decomposition of surface-bound WOI to surface-bound WO and iodine adatom on W(110) / rev-vdW-DF2 (remark: this method missed its lab check; the top lies below the separated reactants or products) / reaction barrier measured from the adsorbed reactant 0.26 eV
CH3C* dissociation into CH3* and C* on the Ru/Si-terminated (110) surface of CsCl-type RuSi / optB88-vdW//rev-vdW-DF2 (remark: the same calculation in rev-vdW-DF2 missed its lab check) / reaction barrier measured from the adsorbed reactant 1.76 eV
the reaction CH3NCNCH3* → CH3NCNCH2* + H* on Si-terminated CoSi2(111) / RPBE//rev-vdW-DF2 / reaction barrier measured from the adsorbed reactant 1.66 eV / apparent activation energy relative to the gas-phase reactant 0.37 eV
reaction Co(Me-amd)2* → Co(Me-amd)* + Me-amd* on Al/Co-terminated CoAl(110), Me-amd: N,N'-dimethylacetamidinate / r2SCAN+rVV10//rev-vdW-DF2 (remark: the same calculation in rev-vdW-DF2 missed its lab check; the energy of spin polarization is rev-vdW-DF2's; may be bound too weakly, as this method favours another spin; DFT didn't follow the whole path; the slab's lower magnetic state isn't used) / reaction barrier measured from the adsorbed reactant 0.54 eV / apparent activation energy relative to the gas-phase reactant -3.38 eV
reaction NiO(Cp)* → Ni(Cp)* + O* on Ni(111) / optB88-vdW//rev-vdW-DF2 (remark: the same calculation in rev-vdW-DF2 missed its lab check) / reaction barrier measured from the adsorbed reactant 0.21 eV
decomposition of surface-bound CH2NH to surface-bound CHNH and hydrogen adatom on Ru(0001) / RPBE//rev-vdW-DF2 / reaction barrier measured from the adsorbed reactant 0.19 eV / apparent activation energy relative to the gas-phase reactant -0.86 eV
dissociation of adsorbed SiI3CH2CHCH2 into adsorbed SiI2CH2CHCH2 and an adsorbed I atom on Si-terminated MnP-type RhSi(011) (axes b < a < c) / optB88-vdW//rev-vdW-DF2 (remark: the same calculation in rev-vdW-DF2 missed its lab check) / reaction barrier measured from the adsorbed reactant 0.92 eV / apparent activation energy relative to the gas-phase reactant -0.68 eV
formation of N(CH3)2* and SiBr2* from SiBr2N(CH3)2* on (021)-oriented C49-TiSi2 with silicon termination (axis convention a < c < b) / optB88-vdW//rev-vdW-DF2 (remark: the same calculation in rev-vdW-DF2 missed its lab check) / reaction barrier measured from the adsorbed reactant 0.37 eV
H elimination from the CH3CH(CH2)CH3 ligand of Ta(CH3CH(CH2)CH3)I4* to give Ta(CH3C(CH2)CH3)I4* and H* on Al-terminated Al3Ta(110) / r2SCAN+rVV10//rev-vdW-DF2 (remark: the same calculation in rev-vdW-DF2 missed its lab check) / reaction barrier measured from the adsorbed reactant 1.28 eV
Al(CH3)2Cl2* → Al(CH3)Cl2* + CH3* on Al/Ni-terminated NiAl(110) / optB88-vdW//rev-vdW-DF2 (remark: the same calculation in rev-vdW-DF2 missed its lab check; an earlier saddle may be higher; only an estimate, as no saddle converged) / reaction barrier measured from the adsorbed reactant 1.02 eV
dissociation of adsorbed C2H2 into adsorbed CHC and H on Mo/N-terminated β-Mo2N(001) / r2SCAN+rVV10//rev-vdW-DF2 (remark: the same calculation in rev-vdW-DF2 missed its lab check) / reaction barrier measured from the adsorbed reactant 0.33 eV / apparent activation energy relative to the gas-phase reactant -2.60 eV
*PF3 → *PF2 + *F on NiSi2(111) (Si-terminated) / r2SCAN+rVV10//rev-vdW-DF2 (remark: the same calculation in rev-vdW-DF2 missed its lab check) / reaction barrier measured from the adsorbed reactant 0.81 eV / apparent activation energy relative to the gas-phase reactant 0.47 eV
reaction SiC* → C* + Si* on Si-terminated tetragonal WSi2(112) / r2SCAN+rVV10//rev-vdW-DF2 (remark: the same calculation in rev-vdW-DF2 missed its lab check; the surface itself rearranges) / reaction barrier measured from the adsorbed reactant 1.21 eV
decomposition of surface-bound CH2NCH2 to surface-bound CH2NCH and hydrogen adatom on Ir(111) / rev-vdW-DF2 (remark: this method missed its lab check) / reaction barrier measured from the adsorbed reactant 0.48 eV
reaction Zr(N(CH3)2)2* → Zr(CH3NCH2)(N(CH3)2)* + H* on Si-terminated ZrSi2(021) (axes c < a < b) / rev-vdW-DF2 (remark: this method missed its lab check; the barrier may be too low, as DFT didn't follow the whole path) / reaction barrier measured from the adsorbed reactant 1.00 eV
CHCHCHCCH(ads) → CHCHCCH(ads) + CH(ads) on Al-terminated theta-CuAl2(001) / RPBE//rev-vdW-DF2 / reaction barrier measured from the adsorbed reactant 1.32 eV
CH3OH* dissociation to CH2OH* and H* on the Mo(110) surface at a Cp precoverage of 2.3 nm⁻², supercell area of 1.75 nm² / rev-vdW-DF2 (remark: this method missed its lab check on clean surfaces' barriers) / reaction barrier measured from the adsorbed reactant 0.74 eV / reverse activation energy relative to the separately adsorbed products 1.24 eV
N2H4* → NH2NH* + H* on Rh(211) precovered with 9.4 NH/nm², supercell area of 1.07 nm² / optB88-vdW//rev-vdW-DF2 (remark: the same calculation in rev-vdW-DF2 missed its lab check on clean surfaces' barriers; the surface itself rearranges) / reaction barrier measured from the adsorbed reactant 1.02 eV / reverse activation energy relative to the separately adsorbed products 1.12 eV / apparent activation energy relative to the gas-phase reactant 0.25 eV / E_TS(covered) − E_TS(clean), both relative to the gas phase 1.23 eV
decomposition of chemisorbed or physisorbed SiH2CH3 to surface-bound SiHCH3 and H on Co/Si-terminated CoSi(100) / r2SCAN+rVV10//rev-vdW-DF2 (remark: the same calculation in rev-vdW-DF2 missed its lab check; the slab's lower magnetic state isn't used) / reaction barrier measured from the adsorbed reactant 0.08 eV
decomposition of surface-bound C2H6 to surface-bound C2H5 and hydrogen adatom on Cu(111) / optB88-vdW//rev-vdW-DF2 (remark: the same calculation in rev-vdW-DF2 missed its lab check) / reaction barrier measured from the adsorbed reactant 1.53 eV / apparent activation energy relative to the gas-phase reactant 1.27 eV
decomposition of chemisorbed or physisorbed SiCl2I to surface-bound SiClI and Cl on Ni/Si-terminated NiSi(111) / rev-vdW-DF2 (remark: this method missed its lab check) / reaction barrier measured from the adsorbed reactant 0.21 eV
reaction Rh(Me-amd)* → Rh* + Me-amd* on Al/Rh-terminated RhAl(110), Me-amd: N,N'-dimethylacetamidinate / RPBE//rev-vdW-DF2 / reaction barrier measured from the adsorbed reactant 0.07 eV
reaction AlH(Cp)* → AlH* + (Cp)* on Al/Sc-terminated Al3Sc(111) / rev-vdW-DF2 (remark: this method missed its lab check) / reaction barrier measured from the adsorbed reactant 0.58 eV
reaction H2* → 2 H* on Al-terminated Al3Ti(110) / optB88-vdW//rev-vdW-DF2 (remark: the same calculation in rev-vdW-DF2 missed its lab check; DFT didn't follow the whole path) / reaction barrier measured from the adsorbed reactant 0.47 eV / apparent activation energy relative to the gas-phase reactant 0.41 eV